Computed values

crystal; symmetry; system; theory; remark; result
tetragonal CaCoAuSi₂; #119; -; r2SCAN meta-GGA; -; "second-order elastic constant C13 74.73 GPa; second-order elastic constant C33 212.2 GPa; second-order elastic constant C44 68.49 GPa; highest spin moment of any atom 1.442 μ_B; ν_VRH 0.252; polycrystalline longitudinal elastic wave velocity vl 5.316 km/s"
monoclinic Ir₃PtPd₃Al; #15; -; DFT (PBEsol); -; E_form -0.14 eV per atom
tetragonal Ga₄AlP₅; #119; -; TASK; doubtful; refractive index at 193 nm 2.187
A15 V₃Ni; -; biaxial ε∥ = +1.2%, (001) plane; MACE-MPA-0 (machine-learned potential); -; "E_strained − E_unstrained 3.131 meV/atom; mean in-plane stress σ∥ (positive = tensile) 3.200 GPa"
trigonal MgCd₃Zn₂S₆; #156; biaxial ε∥ = -3%, (112̄0) plane; HSE06 hybrid DFT; -; V/N 22.5 Å³ per atom
monoclinic Cu₂HgSiSTe₃; #8; -; DFT (PBEsol); -; E_form -0.15 eV per atom
TiCoCu; I4mm; at 7.5 GPa; EAM (force field); doubtful: it relaxed to a cell whose proportions differ from the given one's by over 8%; V/N 12.7 Å³ per atom
monoclinic Al₂Ga₂SSe₅; #8; -; rev-vdW-DF2; -; average nearest-neighbor distance at the 4-coordinate Al site 2.450 Å
cubic AuPbAs; #198; -; DFT-LDA; -; V/N 22.6 Å³ per atom
monoclinic Hf₃TiTe₈; #12; -; DFT-LDA; -; electronic DOS in a window of about ±0.4 eV centered on the Fermi energy 0.379 states/eV per atom
tetragonal Mg₂BeZn₂Te₅; #119; -; DFT (PBEsol); -; electron band mass 0.15 m_0
ScGaWO6; P-31c; -; PET-OMat-S+D3(BJ) (machine-learned potential); without LO-TO splitting; maximum zone-center phonon frequency (no LO-TO splitting) 788 cm⁻¹